First-principles data

## Zr4Al3C6 [P6_3/mmc], (10-10) surface plane, terminated by Zr2Al3C5 over Zr2Al3C5
r²SCAN results
work function: 4.19 eV